Calculated properties

Crystal, Space group, System, Functional, Remark, Result, experiment
MgCu2SiS4, No. 121, -, optB88-vdW, -, conduction-band effective mass 0.24 m_e, -
FeCoPt2Ni4, C222, -, r2SCAN, -, ΔHf -0.16 eV per atom, -
RbGaH4 (rubidium gallium hydride), No. 216, in the CsGaH4 lattice, PBEsol, -, static k value 8.0, -
CdHgMg5S7, R3m, -, HSEsol, -, calculated energy gap 2.19 eV, -
BaSrCa2S8 (barium strontium calcium sulfide), No. 3, -, PBEsol, -, static k value 11.3, -
Ag2HgSnS2TeSe, No. 8, -, MACE-MPA-0+D3(BJ) (machine-learned potential), -, volume per atom 27.2 A^3/atom, -
NaCl-type zinc monoselenide, -, "+3% (001) biaxial strain, out-of-plane dimension fixed", TPSS, -, calculated energy gap 0.00 eV, unstrained ZnSe (F-43m): band gap = 2.6 eV (0 K)
Mg3Nb2O8 (magnesium niobium oxide), No. 12, -, HSE06, -, volume per atom 11.8 A^3/atom, -
MgGa2GeN4, No. 121, -, PET-OMAD-S (machine-learned potential), -, elastic stiffness coefficient c44 130.6 GPa; VRH Poisson's ratio 0.278; longitudinal wave speed cL in a polycrystal 7.328 km s⁻¹; polycrystalline transverse sound velocity 4.062 km s⁻¹; Debye temperature (elastic) 595.7 K, -
CsK2I3 (cesium potassium iodide), No. 164, -, PET-OMAD-S+D3(BJ) (machine-learned potential), -, volume per atom 43.4 A^3/atom, -
Mg-Zn-Zr-Rh compound MgZn3Zr4Rh4, No. 107, under uniaxial strain of -0.8% in the [001] direction, PBEsol, -, volume per atom 16.3 A^3/atom, -
SiBiSe3, No. 162, in the SiBiTe3 lattice, r2SCAN+D3(BJ), without LO-TO splitting, top zone-centre optical mode 547 cm^-1, -